DFT results

Q: What does PET-OMat-S+D3(BJ) (machine-learned potential) give for BeHg₃S₄ [I4̄2m, No. 121] (remark: without LO-TO splitting)?
A: The top zone-centre optical mode is 512 cm⁻¹.